{"formula": "Si44N62H26 supercell representing amorphous SiN:H with 20 at% H", "case": "reaction Si-H + HF → Si-F + H2 of one molecule with one Si-H bond, at one 1.48 Å bond picked for a low transition state, with the attacked Si bonded to H at 1.48, N at 1.69, N at 1.72 and N at 1.78 Å, and the leaving H to 1 Si", "xc": "rev-vdW-DF2 on r2SCAN+rVV10 geometries", "remark": "the same calculation in r2SCAN+rVV10 missed its lab check on reaction energies; the glass is a bond-switching model", "overall reaction energy from the separated molecule and glass to the reacted glass and gaseous by-product (negative if exothermic) [eV]": -1.41}
{"formula": "gas-phase reaction Nb((CH3)3CN)(N(CH3)2)3 → NbH((CH3)3CN)(N(CH3)2)2 + CH3NCH2", "xc": "RPBE//PBE0-D3(BJ)", "remark": "the same calculation in ωB97M-V missed its lab check on main-group barriers", "activation enthalpy of an individual reaction step at 298 K [kJ mol⁻¹]": 181.8}
{"formula": "gaseous Ru(allyl)Br", "case": "name: (allyl)bromoruthenium", "xc": "B2GP-PLYP-D3(BJ)//ωB97X-D3(BJ)", "remark": "the singlet is spin-contaminated, so the true gap is probably about twice this", "singlet energy relative to the triplet (without ZPE) [eV]": 0.37}
{"formula": "amorphous indium gallium zinc oxide with an atomic ratio of In:Ga:Zn = 1:1:4", "case": "O atom (bonded to 1 In and 3 Zn; 3.97 Å from the defect) at an O vacancy (charge 0; the missing O was bonded to 1 In, 1 Ga and 1 Zn; nearest metals Ga at 1.4 Å, In at 1.8 Å, Zn at 2.5 Å, In at 3.5 Å and In at 3.5 Å)", "xc": "DFT (r2SCAN)", "remark": "such values missed their lab check; a learned potential made the glass", "¹⁷O QCC (C_Q) [MHz]": -2.61, "EFG tensor asymmetry": 0.72}
{"formula": "polar orthorhombic (Pca21) Hf0.5Zr0.5O2 with Ca on 3.12% of the cation sites and compensating vacancies on 1.56% of the O sites", "case": "(001) film at -1% biaxial strain, one quasi-random Zr16Hf15CaO63 cell, uniform polarization reversal through the tetragonal structure", "xc": "HSE06 on r2SCAN+rVV10 geometries", "remark": "not checked against measurements", "polarization reversal barrier [meV per formula unit]": 47.4}
{"formula": "reaction Ru(PhEt)(chd)* + O* → Ru(cyclo[C(CHCH3)CHCHCHCHCH])(chd)* + OH* on Ru(0001)", "case": "PhEt: ethylbenzene, chd: 1,3-cyclohexadiene", "xc": "rev-vdW-DF2", "remark": "this method puts whole depositions too far uphill", "reaction energy relative to isolated adsorbed species, without coadsorbate interactions [eV]": -1.93}
{"formula": "the gas-phase dissociation MoOI2 → MoI2 + O", "xc": "PBE0-D3(BJ)//ωB97X-D3(BJ)", "remark": "not checked against measurements", "energy required to break the bond at T = 0 K [eV]": 6.36}
{"formula": "dissociative ionization of gaseous WO(NH2) by electron impact to give WO + NH2⁺ + 2 e⁻", "xc": "r2SCAN-D4//ωB97X-D3(BJ)", "remark": "not checked against measurements; a ground state's spin is unsure", "thermochemical threshold at 0 K [eV]": 15.33}
{"formula": "first transition state in the aqueous cleavage of the Si-Si bond of SiH(OH)-SiH2 in the ring SiH(OH)(SiH2)3 (a cluster model of amorphous silicon) by water", "case": "3 further explicit waters, in pure water, direct path with no adduct; at this point: Si-O forms, Si-Si breaks and H transfer", "xc": "ωB97M-V/SMD//B3LYP-D4", "Wiberg index of the scissile Si–Si bond to the leaving group": 0.24, "net atomic charge of the silicon centre from intrinsic atomic orbitals [e]": 1.09, "leaving-silicon IAO charge [e]": -0.31, "forming-bond Si–O Wiberg index": 0.56}
{"formula": "amorphous In-Ga-O with In:Ga = 1:1", "case": "Ga atom (neighbours O at 1.84, 1.86, 1.87 and 1.89 Å; nearest metal Ga at 3.02 Å; 3.1 Å from the defect) at interstitial H (charge +1; as a hydroxyl; nearest metals In at 2.7 Å, Ga at 2.7 Å, In at 2.7 Å, Ga at 2.8 Å and In at 2.9 Å)", "xc": "HSE06 on r2SCAN geometries", "remark": "such values missed their lab check; a learned potential made the glass; includes a lasting rearrangement of the glass", "C_Q(⁷¹Ga) [MHz]": -14.4, "EFG tensor asymmetry": 0.41}
{"formula": "diamond cubic silicon", "sg": "Fd-3m, cubic", "case": "N_Si–C_Si pair, charge -1, C3v symmetry, local vibrational mode: the highest of 2, 2-fold degenerate", "xc": "RPBE at r2SCAN's lattice", "ω_harm (64-site cell, 1 k-point) [cm⁻¹]": 777}
{"formula": "uncoated Cu2O(111) substrate", "case": "ordered monolayer of the phosphonic acid C11H23O3P (R-PO(OH)2 → RPO3H* + H*, R = undec-10-enyl, H* on a surface anion)", "xc": "rev-vdW-DF2", "remark": "not checked against measurements; a non-stoichiometric surface may be more stable; a small difference, which magnifies errors; at one density or more, not every molecule is bonded to the surface; at one density or more, protons moved, so the layer isn't quite the equation's product; at one density or more, includes a rearrangement of the surface", "ΔE_rxn per additional molecule for a coverage change from 3.23 to 4.84 nm⁻² (exothermic if negative) [eV]": -2.3}
{"formula": "a-InGaZnO4 (low density, 5.24 g/cc)", "case": "O atom (of a hydroxyl; neighbours Zn at 2.12 Å (which has 4 O), In at 2.25 Å (5 O), In at 2.40 Å (6 O); H at 0.970 Å; 0.97 Å from the defect) at interstitial H (charge +1; as a hydroxyl; nearest metals In at 2.8 Å, Zn at 2.9 Å, In at 3.0 Å, Zn at 3.0 Å and In at 3.1 Å)", "xc": "LAK ΔSCF on r2SCAN geometries", "remark": "a learned potential made the glass; includes a lasting rearrangement of the glass; without the cell's charged background, about 0.2 eV higher per unit of positive charge", "O 1s core-level shift (CLS) from the mean O binding energy in the pristine film [eV]": 0.78}
{"formula": "amorphous HfO2 with 6.7 OH per nm²", "case": "reaction [C2H5O]* + Ru(EtCp)2 → EtCp* + [C2H5O]Ru(EtCp) (Ru(EtCp)2 = bis(ethylcyclopentadienyl)ruthenium) at a full inhibitor layer of ethanol (bound by EtOH + OH* → C2H5O* + H2O; 5.9 per nm²), 1.19 nm² cell, gas at 10 Pa", "xc": "transition-state theory on HSE06-D3(BJ)//r2SCAN+rVV10", "remark": "not checked against measurements; an inhibitor lifts off the surface, over an unknown barrier; from a constrained structure, not a true saddle; one patch of a glass that a learned potential made; the final products' energy is unknown; with estimated vibrations", "log10(r_net / s⁻¹) per site at 150 °C, competing reactions neglected": -54.1, "log10(r_net / s⁻¹) per site at 250 °C, competing reactions neglected": -44.1, "log10(r_net / s⁻¹) per site at 350 °C, competing reactions neglected": -37.3}
{"formula": "gaseous NiH(NH2)Cl2", "xc": "r2SCAN-D4//ωB97X-V", "remark": "spin-contaminated; a species has a lower, rearranged form", "singlet–triplet energy difference (triplet minus singlet) [kJ mol⁻¹]": 30.9}
{"formula": "fluorite ceria", "case": "point defect Mg_Ce", "xc": "hybrid DFT (HSE06)", "ZPL of the conduction-band-to-defect transition (initial charge state +1) [eV]": 2.23, "lattice reorganization energy λ (e⁻ capture, initial q = +1) [eV]": 1.14, "mean energy of the phonons coupled to electron capture by a center of charge +1 [meV]": 87, "lower bound on the Huang–Rhys factor S for electron capture in charge state +1": 13.2, "classical CC-diagram barrier to nonradiative electron trapping by a defect of charge +1 [eV]": 0.26, "emission peak energy for radiative electron capture in charge state +1 [eV]": 1.09}
{"formula": "clean tetragonal SrTiO3(001) with TiO2 as the outermost layer", "case": "etch step HBr(g) → Br (on 1 Ti) + H (on 1 O) (HBr splitting its H-Br bond, starting over Ti and O), 1.21 nm² cell", "xc": "HSE06-D3(BJ)//r2SCAN+rVV10", "remark": "not checked against measurements", "reaction energy ΔE_r from the isolated reactants to the product [eV]": -2.08}
{"formula": "bond scission of adsorbed CF3C(O)O that gives CF2C(O)O* and F* on iridium (111)", "xc": "RPBE//rev-vdW-DF2", "remark": "the barrier may be too low, as DFT didn't follow the whole path", "activation energy (E_a) relative to the adsorbed reactant state [eV]": 1.77}
{"formula": "reaction in which H2O2 in water oxidizes the germanium–tin bond of the GeSn model cluster GeF3-SnH3", "case": "3 further explicit waters, etchant at 1 mol/L, multistep oxidation", "xc": "B3LYP-D4/C-PCM", "remark": "this method missed its lab check", "increase in Gibbs energy at 25 °C across the pair of points setting the barrier in ωB97M-V [kJ mol⁻¹]": 69.4}
{"formula": "LiGe", "sg": "I41/amd", "case": "r2SCAN structure", "xc": "LAK + Boltzmann transport with a constant mean free path", "remark": "the same calculation in r2SCAN missed its lab check", "apparent carrier conc. n_Hall at 295 K (from magnitude of avg. R_H) [×10²² cm⁻³]": 1.58, "Hall mobility at 295 K divided by the mean free path in nm [cm2/V·s]": 2.16}
{"formula": "Mo(110) with Mn on 1/4 of the lattice sites of the first layer", "xc": "DFT (PBEsol)", "remark": "the added element's arrangement is assumed", "WF [eV]": 4.61}
{"formula": "Si(001)-(2×1), bare except at the reaction site", "case": "reaction Br* + H* → HBr(g) (recombinative desorption) at facing atoms of two dimer rows (Ge-Br and Ge-H), 2.36 nm² cell", "xc": "HSE06-D3(BJ)//r2SCAN+rVV10", "remark": "r2SCAN+rVV10 missed its lab check on barriers; a bare dimer is flat rather than buckled in some state; a state with two lone dangling bonds may have a lower, spin-polarized form; no saddle was found", "energy barrier [eV]": 1.94}
{"formula": "amorphous Ga-Zn-O with Ga:Zn = 1:2", "case": "Zn atom (bonded to 4 O at 1.94 to 2.04 Å), defect-free, quenched sample 1", "xc": "LAK on r2SCAN geometries", "remark": "such values missed their lab check; a learned potential made the glass", "⁶⁷Zn quadrupolar coupling constant C_Q [MHz]": 15.0}
{"formula": "vitreous ZrO2", "case": "reaction Zr-O + H2O → Zr-OH + H-O of one molecule with one Zr-O bond, at one 2.02 Å bond picked as typical, with the attacked Zr bonded to 7 O, and the leaving O to 3 Zr at angles of 107° and 145° to the bond", "xc": "r2SCAN on r2SCAN+rVV10 geometries", "remark": "barely checked against measurements; a learned potential made the glass; other bonds change too; probably about 0.2 eV too low, to judge by coupled cluster on molecules; the search is unsure in glasses with a metal; includes the molecule's move from another atom, where it may react more easily; the attacked bond doesn't fully break", "E_TS − E(lowest state of the molecule beside the bond) [eV]": 0.81}
{"formula": "anatase TiO2 with 6 Sn for Ti in 8 formula units", "case": "one quasi-random cell, stress-free, space group C2/m, the ideal anatase cell's axes a ≤ b, single domain at 0 K and fixed strain", "xc": "r2SCAN+rVV10 with PBEsol's Born charges and ε∞", "remark": "this method missed its lab check", "mean static relative permittivity": 13.2, "a-axis static dielectric constant": 13.8, "static permittivity in the b direction": 14.6, "static ε_r along c": 11.1}
{"formula": "rearranged form of fluorinated β-Ga2O3(010), with terminal F and bridging F, after replacing 2.9 O per nm² by 2 F each", "case": "reaction O(surface) + F2(g) → 2 F(surface) + 1/2 O2(g), 1.37 nm² cell", "xc": "RPBE//r2SCAN+rVV10", "remark": "not checked against measurements; a rebuilt layer, which a real surface needn't reach", "mean energy of reaction for building up this coverage from zero [eV]": -3.73}
{"formula": "2-atom Ti cluster on bare TiN(111), ending in Ti", "case": "lowest form found, unreacted with the surface", "xc": "DFT (PBEsol)", "remark": "the same calculation in r2SCAN+rVV10 missed its lab check; the slab's magnetism may be an artefact", "energy per atom to break the cluster up completely into isolated adatoms on the surface [eV]": 0.23, "dissociation energy for loss of one atom as an isolated adatom [eV]": 0.47, "energy per atom relative to the bulk metal [eV]": 0.64, "energy released per atom on forming the adsorbed cluster from free gas-phase atoms (positive if exothermic) [eV]": 5.18}
{"formula": "cubic scandium oxide", "sg": "Ia-3, cubic", "case": "point defect Cu_Sc, on the 8a site with 6 O neighbours at a mean 2.12 Å", "xc": "hybrid DFT (HSE06)", "shortest Cu–O bond length, q = -1 [Å]": 2.06, "off-center distance of the Cu dopant, charge state -1 [Å]": 0.01, "shortest Cu–O bond length, q = -2 [Å]": 2.03, "off-center distance of the Cu dopant, charge state -2 [Å]": 0.75}
{"formula": "Pt", "sg": "Fm-3m", "case": "S on Pt's site at the intrinsic stacking fault on (111)", "xc": "RPBE on r2SCAN geometries", "remark": "not checked against measurements; a lower structure may be missing; may be too low, as whole planes slid", "segregation energy at the site closest to the fault plane (negative = bound) [eV]": -0.707}
{"formula": "non-crystalline SiO2 carrying 4.1 Si-CH3 terminations per nm² of surface", "case": "C atom (in C3H6O2; bonded to 2 O and C, and to C of the surface) of reacted EtCOOH (turned into C4H9O2 (with CH3 from the slab, on Si)), coverage 0.69 per nm²", "xc": "HSE06 ΔSCF on r2SCAN+rVV10 geometries", "remark": "not checked against measurements; one small patch, and a learned potential made the glass; other products may be lower", "core-level C 1s binding-energy shift (relative to C bonded to 2 O and C in gaseous EtCOOH) [eV]": -2.00}
{"formula": "wurtzite AlN doped with Hf (6.25% of cation sites), charge-compensated by cation vacancies (2.08% of cation sites)", "case": "(0001) film at -2% biaxial strain, one quasi-random Al44Hf3N48 cell", "xc": "DFT (r2SCAN)", "remark": "not checked against measurements", "static dielectric tensor component ε_11 = ε_22 at constant strain (3 ∥ c)": 8.05, "static dielectric tensor component ε_33 at fixed strain": 9.64}
{"formula": "bare Cu(111) vs. a-HfO2 (6.7 OH/nm²)", "case": "initial uptake of methoxo(methyl)bis(methylcyclopentadienyl)hafnium after the inhibitor bis(dimethylamino)dimethylsilane (100 Pa; a layer with a one-molecule gap in each cell wherever it stays), precursor at 10 Pa", "xc": "transition-state theory on rev-vdW-DF2//r2SCAN+rVV10 (no better than guessing on published processes)", "remark": "this method missed its lab check on sticking probabilities; first steps on ideal surfaces, not a film's selectivity; one patch of a glass that a learned potential made; the limits are for a further step that takes 1 s or no time; this approach missed its lab check on selectivity; uptake on Cu(111) may be too high; uptake on HfO2 is rough", "lower bound on the orders of magnitude by which uptake is faster on Cu(111) than on HfO2 at 150 °C": -3.0, "lower bound on the orders of magnitude by which uptake is faster on Cu(111) than on HfO2 at 250 °C": -2.1, "lower bound on the orders of magnitude by which uptake is faster on Cu(111) than on HfO2 at 350 °C": -1.5, "upper bound for the uptake rate on Cu(111) relative to that on HfO2, as log10, at 150 °C": 5.3, "upper bound for the uptake rate on Cu(111) relative to that on HfO2, as log10, at 250 °C": 4.6, "upper bound for the uptake rate on Cu(111) relative to that on HfO2, as log10, at 350 °C": 4.2}